Computed values

With band alignment (HSE06, as a correction to r2SCAN), we obtain for the (201) surface of SrTa2O6 (space group Pnma) a conduction-band discontinuity ΔE_C relative to cubic SiC at the HSE06 level of 1.96 eV, a hole barrier height Φ_h from cubic-phase SiC (HSE06) of 0.64 eV and a minimum band offset relative to cubic SiC at the most stable surface (HSE06) of 0.64 eV.
With DFT (r2SCAN), we obtain for B2RhSc (space group Pnma) a ρ_calc of 6.24 g/cc, an E_compound − E_competing phases of 1 meV per atom, a cohesive energy E_c of 6.29 eV atom⁻¹ and a DOS at the Fermi level of 0.10 per eV per atom.
Calculations on AuCs2In6 (space group I4/mmm) with r2SCAN+rVV10 yield a shear modulus of 9 GPa and a Young's modulus of 24 GPa.
With derived from HSE06, and from the study of self-trapping (r2SCAN+rVV10, with the carrier's self-interaction removed), with any spin-orbit correction, we obtain for H3KSSi (space group P2_1/c) a computed band gap (including any spin-orbit correction) minus the self-trapped hole level depth of 3.88 eV.
With DFT (r2SCAN), we obtain for a (10-14) slab of La2SnTe (space group R-3m) a surface energy σ of 0.54 J/m².
With DFT (r2SCAN), we obtain for HfLaMnO6Ti (space group P2/c) an incompressibility of 181 GPa.
Calculations on Au2LaPt3 (space group R3m) with DFT (r2SCAN) yield a shear modulus of 55 GPa and a Young's modulus of 149 GPa.
Calculations on V2W4O17 (space group P-1) with DFT (r2SCAN) yield a net magnetic moment μ of 0.00 μB/atom.